Simulation summary

We ran PBEsol on the (100) monoclinic intermetallic Mg₂YGa₄ surface (space group C2/c, monoclinic) (film 8.1 angstroms in thickness) and found that its average nearest-neighbour interatomic distance is 2.691 Å, its geometric slab thickness excluding atomic radii is 6.003 Å and its minimum interatomic distance is 2.494 Å.
We ran PBEsol on Bi substituting for Hf in Gd2Hf2O7 (space group Fd-3m) (1 in 8) and found that its total spin moment per cell is 55 Bohr magnetons and its largest single-site spin moment (m_max) is 6.859 Bohr magnetons.
When Pt on the Pd site in trigonal intermetallic Pd₂In₃ (space group P3̄m1, trigonal) (substitution level 1/12) is calculated with HSE06, the DOS within ~0.4 eV of E_F is 0.232 states/eV per atom.
When a (112̄0)-oriented surface of rhombohedral KZn₄P₃ (potassium zinc phosphide) (space group R3̄m, rhombohedral) (film 10.0 angstroms in thickness) is calculated with PBEsol, the electron affinity (EA) is 3.66 eV.
We ran r²SCAN on W on the Hf site (site 1 of 2) in rhombohedral MgHf₄Se₈ (magnesium hafnium selenide) (space group R3̄m, rhombohedral) (substitution level 1/8) and found that its DOS within ~0.4 eV of E_F is 0.308 states/eV per atom.
When Cu on the Zn site in tetragonal intermetallic SrLa₃Zn₂ (space group P4/mmm, tetragonal) (substitution level 1/8) is calculated with r²SCAN (remark: doubtful), the total spin moment per cell is 2.002 Bohr magnetons and the largest single-site spin moment (m_max) is 0.259 Bohr magnetons.
When cubic intermetallic Ag₇Cu (space group Fm3̄m, cubic) is calculated with optB88-vdW, the DOS within ~0.4 eV of E_F is 0.265 states/eV per atom.
When Pb on the Cr site in rhombohedral KCrS₂ (potassium chromium sulfide) (space group R3m, rhombohedral) (substitution level 1/7) is calculated with HSE06, the computed widest band gap in the vicinity of the Fermi level is 1.026 eV, the computed HOMO-LUMO gap is 1.026 eV, the total spin moment per cell is 17 Bohr magnetons and the largest single-site spin moment (m_max) is 3.026 Bohr magnetons.